1. monoclinic HfO2 (P21/c), W on Hf's site next to a vacancy of Hf, charge -3, spin 1/2, about C1 symmetry, nucleus: Hf with 7 O at 1.92 to 2.32 Å, 3.98 Å from the atom with the most spin: r2SCAN on HSE06 geometries (remark: hardly checked against measurements for such a metal; the isotropic part lacks core polarization) ¹⁷⁷Hf isotropic hyperfine parameter a_iso 5.01 MHz, axial part (A∥ − A_iso)/2 of the ¹⁷⁷Hf hyperfine tensor 0.35 MHz
2. α-quartz GeO2 (P3121), Hf on Ge's site next to Hf on Ge's site, charge +1, spin 1/2, about C1 symmetry, nucleus: Hf with 5 O at 1.92 to 2.28 Å, part of the defect, 2.13 Å from the atom with the most spin: DD-PBE0 on HSE06 geometries (remark: a lower, rearranged state exists; the isotropic part lacks core polarization) ¹⁷⁷Hf isotropic hyperfine parameter a_iso -30.9 MHz, axial part (A∥ − A_iso)/2 of the ¹⁷⁷Hf hyperfine tensor -0.61 MHz
3. HfZrO4 (Pc), Mg on Hf's site next to interstitial H, polar orthorhombic phase, Hf and Zr in alternate (001) planes, charge 0, spin 1/2, about C1 symmetry, nucleus: Hf with 7 O at 2.02 to 2.27 Å, 2.27 Å from the atom with the most spin: r2SCAN on HSE06 geometries (remark: this charge is never the stable one; the isotropic part lacks core polarization) ¹⁷⁷Hf isotropic hyperfine parameter a_iso -15.1 MHz, axial part (A∥ − A_iso)/2 of the ¹⁷⁷Hf hyperfine tensor -0.52 MHz
4. wurtzite AlN (P63mc), Ca on Al's site next to Hf on Al's site, charge -1, spin 1/2, about C1 symmetry, nucleus: Hf with 5 N at 2.01 to 2.89 Å, part of the defect and with the most spin: HSE06 (remark: hardly checked against measurements for such a metal; the orbital term is left out, and may be large; the isotropic part lacks core polarization) ¹⁷⁷Hf isotropic hyperfine parameter a_iso 128 MHz, axial part (A∥ − A_iso)/2 of the ¹⁷⁷Hf hyperfine tensor 21.1 MHz
5. HfSiO4 (I4_1/amd), bismuth atom occupying a hafnium lattice site (Bi_Hf), charge 0, spin 1/2, about D2d symmetry, nucleus: Hf with 8 O at 2.10 to 2.29 Å, 3.65 Å from the atom with the most spin, mean of 4 alike: DD-PBE0 on HSE06 geometries (remark: the isotropic part lacks core polarization) ¹⁷⁷Hf isotropic hyperfine parameter a_iso -4.38 MHz, axial part (A∥ − A_iso)/2 of the ¹⁷⁷Hf hyperfine tensor -0.16 MHz